Simulation summary

LaScAl2O6 (space group I-42m) was studied in SevenNet-l3i5+D3(BJ) (machine-learned potential), where its heat of formation equals -3.29 eV per atom.